compound & system & theory & remark & ³¹P principal hyperfine coupling constant (smallest in magnitude) [MHz] & ³¹P principal hyperfine coupling constant (intermediate in magnitude) [MHz] & largest-magnitude principal value of the ³¹P hyperfine tensor [MHz] \\
\hline
GaP & silicon incorporated on the gallium sublattice neighboring a missing gallium atom, charge +1, spin 3/2, about Cs symmetry, nucleus: P with 4 Ga at 2.36 to 2.37 Å, 6.7 Å from the atom with the most spin, mean of 2 alike & HSE06 & the ground state is unsure; the isotropic part lacks core polarization & 6.79 & 7.15 & 25.6 \\